First-principles data

am-InGaZnO4, In atom (neighbours O at 2.09, 2.10, 2.12, 2.17 and 2.50 Å; nearest metal In at 3.18 Å; 2.4 Å from the defect) at an O vacancy (charge +2; the missing O was bonded to 3 In and 1 Zn; nearest metals In at 2.1 Å, Zn at 2.2 Å, In at 2.4 Å, In at 2.9 Å and Ga at 3.0 Å) by r2SCAN (remark: such values missed their lab check, which had only other elements; a learned potential made the glass) => ¹¹⁵In C_Q 391 MHz, EFG tensor asymmetry 0.66
a-InGaZnO (In:Ga:Zn = 4:2:3), In atom (bonded to 6 O at 2.11 to 2.32 Å), defect-free, quenched sample 5 by HSE06 on r2SCAN geometries (remark: such values missed their lab check, which had only other elements; a learned potential made the glass) => ¹¹⁵In C_Q -139 MHz
a-InGaZnO (In:Ga:Zn = 3:1:2), In atom (bonded to 5 O at 2.04 to 2.18 Å), defect-free, quenched sample 5 by HSE06 on r2SCAN geometries (remark: such values missed their lab check, which had only other elements; a learned potential made the glass) => ¹¹⁵In C_Q -200 MHz
am-In2O3, In atom (bonded to 6 O; 3.46 Å from the defect) at interstitial H (charge +1; as a hydroxyl; nearest metals In at 2.7 Å, In at 2.8 Å, In at 3.1 Å, In at 3.2 Å and In at 3.2 Å) by HSE06 on r2SCAN geometries (remark: such values missed their lab check, which had only other elements; a learned potential made the glass; includes a lasting rearrangement of the glass) => ¹¹⁵In C_Q -276 MHz
a-InGaZnO (In:Ga:Zn = 4:1:1), In atom (bonded to 6 O; 3.57 Å from the defect) at interstitial H (charge +1; as a hydroxyl; nearest metals In at 2.6 Å, Zn at 2.6 Å, In at 2.7 Å, In at 2.8 Å and Ga at 3.2 Å) by HSE06 on r2SCAN geometries (remark: such values missed their lab check, which had only other elements; a learned potential made the glass) => ¹¹⁵In C_Q 225 MHz